Crystal  System  Theory  Remark  Result
H-covered InN(000-1)  reaction SiH4(g) + H* → SiH3* + H2(g) (exchange with a surface group; the molecule's H atom bonds to the surface group's H atom, and the rest of the molecule stays on the surface) at a surface N atom, H on three top atoms in four, 1.30 nm² cell  transition-state theory on r2SCAN+rVV10  not checked against measurements  base-10 logarithm of the per-site rate (s⁻¹, per free site) of barrier crossing from the gas at 1 Torr and 400 °C 2.4; base-10 logarithm of the per-site rate (s⁻¹, per free site) of barrier crossing from the gas at 1 Torr and 550 °C 2.5; base-10 logarithm of the per-site rate (s⁻¹, per free site) of barrier crossing from the gas at 1 Torr and 700 °C 2.6; log10 of the rate coefficient in s⁻¹ for crossing the barrier out of the adsorbed state at 400 °C 8.5; log10 of the rate coefficient in s⁻¹ for crossing the barrier out of the adsorbed state at 550 °C 9.5; log10 of the rate coefficient in s⁻¹ for crossing the barrier out of the adsorbed state at 700 °C 10.1
Ge-I  vacancy–B defect pair (V(Ge)–B(Ge)), M_tot = 0 μ_B at q = -1, M_tot = 1 μ_B at q = -2  HISS  the spin is unsure; the pair isn't bound at some charges; such values missed their lab check  Franck–Condon relaxation energy in charge state -1 after a vertical transition from charge state -2 0.09 eV; Huang–Rhys factor in charge state -1, starting from the geometry of charge state -2 9.3; 1D effective phonon energy ħΩ, charge -1, -1/-2 CCD 10 meV; Franck–Condon relaxation energy in charge state -2 after a vertical transition from charge state -1 0.12 eV; Huang–Rhys factor in charge state -2, starting from the geometry of charge state -1 11; 1D effective phonon energy ħΩ, charge -2, -1/-2 CCD 11 meV